First-principles data

Formula; System; Theory; Remark; Result
AlMe2Cl adsorbed on bare α-quartz SiO2(0001), closed by siloxane bridges; 0.70 intact molecules per nm²; RPBE-D3//r2SCAN+rVV10; not checked against measurements; ΔE_ads relative to ½ [Al(CH3)2Cl]2(g) 0.11 eV
AlCl₃ on non-crystalline HfO₂ with 6.7 F per nm²; 0.84 intact molecules per nm²; HSE06-D3//r2SCAN+rVV10; "not checked against measurements; one small patch, and a learned potential made the glass; the surface is metastable, as it has a lower form"; adsorption energy relative to ½ Al₂Cl₆ -1.69 eV
AlCl₃ adsorption on GaN(101̄0) bearing Ga–NH₂ and N–H terminations, one per top atom; 1.01 intact molecules per nm²; r2SCAN+rVV10; not checked against measurements; adsorption energy relative to ½ Al₂Cl₆ -2.11 eV